Simulation summary

At the CCSD(T)//ωB97X-D3(BJ) level, the gas-phase ligand exchange SiH2I2 + SiH3N(CH3)2 → SiHI2N(CH3)2 + SiH4 (remark: not checked against measurements; part of the path wasn't followed, so the barrier may be higher; its basis overbinds saddles with such heavy atoms, so the barrier is probably too low) shows a ΔH‡ (298 K, singlet path, vs. separated reactants) of 68.8 kJ mol⁻¹.

At the ωB97M-V//ωB97X-D3(BJ) level, the gas-phase abstraction Ir(MeCp)(cod) + OH → Ir(cyclo[C(CH2)CHCHCHCH])(cod) + H2O (cod: 1,5-cyclooctadiene) (remark: this method missed its lab check on activation energies) shows a doublet TS enthalpy relative to isolated reactants (T = 298 K) of -15.1 kJ mol⁻¹.

At the r2SCAN-D4//ωB97X-D3(BJ) level, the gas-phase reaction Si(CH3)3(OCH3) + Si(NH2)(OSiH3)3 → Si(CH3)3(NHSi(OSiH3)3) + CH3OH (second reactant: a molecular model of an amino group on oxide; surface modeled: silicon oxynitride) (remark: not checked against measurements) shows a ΔH‡ (298 K, singlet path, vs. separated reactants) of 133.5 kJ mol⁻¹.

At the PW6B95-D3(BJ)//ωB97X-D3(BJ) level, the gas-phase oxidative addition WCp2 + NH3 → WH(NH2)Cp2 (remark: the same calculation in ωB97M-V missed its lab check on activation energies; strong spin-orbit coupling is left out) shows a transition-state enthalpy relative to the separated reactants at 298 K for the triplet pathway of 139.8 kJ mol⁻¹.

At the ωB97M-V//PBE0-D3(BJ) level, the gas-phase reaction SnH3(NCO) → SnH2 + HNCO (remark: not checked against measurements) shows a one-step activation enthalpy at 298 K of 221.1 kJ mol⁻¹, a Gibbs free energy of activation at 298 K and 1 bar (one step) of 221 kJ mol⁻¹, a Gibbs free energy of activation at 500 K and 1 bar (one step) of 221 kJ mol⁻¹ and a Gibbs free energy of activation at 700 K and 1 bar (one step) of 220 kJ mol⁻¹.

At the r2SCAN-D4//ωB97X-D3(BJ) level, the gas-phase reaction Hf(CH3O)3Cp + cyclo[NHSiH2NHSiH2] → Hf(cyclo[NSiH2NHSiH2])(CH3O)3 + CpH (second reactant: a molecular model of a silazane ring of two Si; surface modeled: silicon nitride) (remark: not checked against measurements; a structure keeps a stray imaginary mode) shows a ΔH‡ (298 K, singlet path, vs. separated reactants) of 76.9 kJ mol⁻¹.

According to ωB97M-V//ωB97X-D3(BJ), the reaction of Al(CH$_3$)$_3$ with HCl to form Al(CH$_3$)$_2$Cl and CH$_4$ in the gas phase (remark: this method missed its lab check on activation energies) has a ΔH‡ (298 K, singlet path, vs. separated reactants) of -3.2 kJ mol⁻¹.

According to r2SCAN-D4//PBE0-D3(BJ), the gas-phase reaction BMe2(O2CH) → BHMe2 + CO2 (remark: not checked against measurements) has a one-step activation enthalpy at 298 K of 125.5 kJ mol⁻¹.

According to PW6B95-D3(BJ)//ωB97X-D3(BJ), the gas-phase abstraction Pt(acac)2 + H → Pt(CH3C(O)CHC(CH2)O)(acac) + H2 (acac: acetylacetonate) (remark: the same calculation in ωB97M-V missed its lab check on activation energies) has a doublet TS enthalpy relative to isolated reactants (T = 298 K) of 19.0 kJ mol⁻¹.

At the PW6B95-D3(BJ)//ωB97X-D3(BJ) level, the gas-phase oxygen atom transfer reaction MoOCl$_4$ + CO → MoCl$_4$ + CO$_2$ (remark: the same calculation in ωB97M-V missed its lab check on activation energies; a far lower saddle may exist) shows a ΔH‡ (298 K, singlet path, vs. separated reactants) of 143.2 kJ mol⁻¹.

According to ωB97M(2)//PBE0-D3(BJ), the gas-phase reaction Ge(OtBu)4 + NH3 → Ge(NH2)(OtBu)3 + tBuOH (remark: not checked against measurements; the barrier from the reactants' complex may be much higher) has an enthalpy of activation, ΔH‡, at T = 298 K for a single step, with separated reactants as the zero of enthalpy of 114.8 kJ mol⁻¹.

According to CCSD(T)//ωB97X-D3(BJ), the gas-phase protolysis Si(CH3)3(N(CH3)2) + HCl → SiCl(CH3)2(N(CH3)2) + CH4 (remark: the same calculation in ωB97M-V missed its lab check on activation energies) has a ΔH‡ (298 K, singlet path, vs. separated reactants) of 133.4 kJ mol⁻¹.

According to r2SCAN-D4//ωB97X-D3(BJ), the gas-phase ligand exchange Ga(CH3)3 + SiH2I2 → Ga(CH3)2I + SiH2ICH3 (remark: not checked against measurements) has a ΔH‡ (298 K, singlet path, vs. separated reactants) of 79.6 kJ mol⁻¹.

At the ωB97M(2)//PBE0-D3(BJ) level, the gas-phase reaction SnCl3(StBu) → SnCl3(SH) + Me2C=CH2 (remark: not checked against measurements) shows a one-step activation enthalpy at 298 K of 185.0 kJ mol⁻¹.

According to ωB97M(2)//PBE0-D3(BJ), the gas-phase reaction Si(nPr)Cl3 → SiHCl3 + propene (remark: not checked against measurements) has a one-step activation enthalpy at 298 K of 325.6 kJ mol⁻¹.

At the r2SCAN-D4//PBE0-D3(BJ) level, the gas-phase reaction SiI3OC(CH3)(CHC(CH3)(O)) → CH3C(O)CHCCH2 + SiI3OH (remark: the same calculation in ωB97M-V missed its lab check on main-group barriers) shows a ΔH‡(298 K), single step of 288.8 kJ mol⁻¹.

According to ωB97M-V//PBE0-D3(BJ), the gas-phase reaction InEt2(hmds) + HF → InEtF(hmds) + C2H6 (hmds: bis(trimethylsilyl)amido) (remark: not checked against measurements; the barrier from the reactants' complex may be much higher) has an enthalpy of activation, ΔH‡, at T = 298 K for a single step, with separated reactants as the zero of enthalpy of 13.9 kJ mol⁻¹, a one-step free-energy barrier at T = 298 K and p = 1 bar, measured from the isolated reactants of 59 kJ mol⁻¹, a one-step free-energy barrier at T = 500 K and p = 1 bar, measured from the isolated reactants of 90 kJ mol⁻¹ and a one-step free-energy barrier at T = 700 K and p = 1 bar, measured from the isolated reactants of 121 kJ mol⁻¹.

According to r2SCAN-D4//ωB97X-D3(BJ), the gas-phase abstraction Ru(cymene)(tmm) + H → Ru(cyclo[C(C(CH3)2)CHCHC(CH3)CHCH])(tmm) + H2 (cymene: p-cymene, tmm: trimethylenemethane) (remark: the same calculation in ωB97M-V missed its lab check on activation energies) has a doublet TS enthalpy relative to isolated reactants (T = 298 K) of -17.8 kJ mol⁻¹.

According to CCSD(T)//PBE0-D3(BJ), the gas-phase reaction HfBr4 + HF → HfFBr3 + HBr (remark: not checked against measurements; the barrier from the reactants' complex may be much higher) has an enthalpy of activation, ΔH‡, at T = 298 K for a single step, with separated reactants as the zero of enthalpy of 9.1 kJ mol⁻¹.

At the ωB97M-V//PBE0-D3(BJ) level, the gas-phase reaction Ti(nPr)(NMe2)3 → TiH(NMe2)3 + propene (remark: not checked against measurements) shows a one-step activation enthalpy at 298 K of 144.5 kJ mol⁻¹, a Gibbs free energy of activation at 298 K and 1 bar (one step) of 147 kJ mol⁻¹, a Gibbs free energy of activation at 500 K and 1 bar (one step) of 148 kJ mol⁻¹ and a Gibbs free energy of activation at 700 K and 1 bar (one step) of 150 kJ mol⁻¹.

According to PW6B95-D3(BJ)//ωB97X-D3(BJ), the ligand-exchange pathway from AlH(CH$_3$)$_2$ + BCl$_3$ to AlH(CH$_3$)Cl + BCl$_2$CH$_3$ in the gas phase (remark: not checked against measurements) has a ΔH‡ (298 K, singlet path, vs. separated reactants) of 0.0 kJ mol⁻¹.

According to ωB97M(2)//PBE0-D3(BJ), the gas-phase reaction In(OtBu)3 → In(OH)(OtBu)2 + Me2C=CH2 (remark: not checked against measurements) has a one-step activation enthalpy at 298 K of 247.2 kJ mol⁻¹.

At the PBE0-D3(BJ) level, the gas-phase reaction Al(CH3CH(CH2)CH3)2Cp → AlH(CH3CH(CH2)CH3)Cp + CH3C(CH2)CH3 (remark: the same calculation in ωB97M-V missed its lab check on main-group barriers) shows a ΔH‡(298 K), single step of 128.1 kJ mol⁻¹ and an Eyring activation entropy at 298 K and 1 bar (single step) of -6 J/(mol K).

At the PBE0-D3(BJ) level, the gas-phase reaction GaMe2(NHMe) → GaHMe2 + HN=CH2 (remark: not checked against measurements; the saddle lies below the separated products) shows a one-step activation enthalpy at 298 K of 159.9 kJ mol⁻¹ and an entropy change from reactants to transition state at 298 K and 1 bar, one step of -15 J/(mol K).

According to ωB97M(2)//ωB97M-V, the gas-phase reaction GaI3 + NH3 → GaI2(NH2) + HI (remark: not checked against measurements; the saddle lies below the separated products; the barrier from the reactants' complex may be much higher) has an enthalpy of activation, ΔH‡, at T = 298 K for a single step, with separated reactants as the zero of enthalpy of 68.4 kJ mol⁻¹.

At the r2SCAN-D4//ωB97X-D3(BJ) level, the gas-phase conversion of (C5H5)Ni(allyl) to (C5H5)NiH by SiH$_2$Cl$_2$ with release of SiHCl$_2$CH$_2$CHCH$_2$ (remark: not checked against measurements; the saddle lies below the separated products) shows a transition-state enthalpy relative to the separated reactants at 298 K for the triplet pathway of 84.1 kJ mol⁻¹.

According to PW6B95-D3(BJ)//ωB97X-D3(BJ), the gas-phase reaction Mo(MeCp)(CO)2(NO) + Si(OH)4 → Mo(OSi(OH)3)(CO)2(NO) + MeCpH (second reactant: a molecular model of a silanol, in a model with no Si-H; surface modeled: silica; MeCpH: 1-methylcyclopentadiene) (remark: not checked against measurements; the saddle lies below the separated products; another of the model's groups binds in the highest saddle, which may lie too low; part of the path wasn't followed, so the barrier may be higher) has a ΔH‡ (298 K, singlet path, vs. separated reactants) of 108.1 kJ mol⁻¹.

At the PBE0-D3(BJ)//ωB97X-D3(BJ) level, the gas-phase reaction HN(CH3)2 + cyclo[OSiH2OSiH2] → CH3N(CH3)SiH2OSiH2OH (second reactant: a molecular model of a siloxane ring of two Si; surface modeled: silica) (remark: not checked against measurements) shows a ΔH‡ (298 K, singlet path, vs. separated reactants) of -1.2 kJ mol⁻¹.

According to ωB97M-V//PBE0-D3(BJ), the gas-phase reaction InH2(NHtBu) → InH2(NH2) + Me2C=CH2 (remark: not checked against measurements) has a one-step activation enthalpy at 298 K of 286.1 kJ mol⁻¹, a Gibbs free energy of activation at 298 K and 1 bar (one step) of 283 kJ mol⁻¹, a Gibbs free energy of activation at 500 K and 1 bar (one step) of 282 kJ mol⁻¹ and a Gibbs free energy of activation at 700 K and 1 bar (one step) of 280 kJ mol⁻¹.

At the r2SCAN-D4//ωB97M-V level, the gas-phase reaction Co(tmeda)Cl2 → Co(CH3N(CH2)CH2CH2N(CH3)CH3)Cl + HCl (tmeda: tetramethylethylenediamine) (remark: the same calculation in ωB97M-V missed its lab check on main-group barriers; the saddle lies below the separated products; a bond opens before this saddle, over an unknown barrier) shows a ΔH‡(298 K), single step of 210.9 kJ mol⁻¹.

At the r2SCAN-D4//PBE0-D3(BJ) level, the gas-phase reaction Pt(CH3)2(CO)2 → Pt(CO)2 + C2H6 (remark: the same calculation in ωB97M-V missed its lab check on main-group barriers) shows a ΔH‡(298 K), single step of 184.8 kJ mol⁻¹.

At the CCSD(T)//PBE0-D3(BJ) level, the gas-phase reaction SiPh(OMe)3 + HF → SiPhF(OMe)2 + MeOH (remark: not checked against measurements; the barrier from the reactants' complex may be much higher) shows an enthalpy of activation, ΔH‡, at T = 298 K for a single step, with separated reactants as the zero of enthalpy of 55.2 kJ mol⁻¹.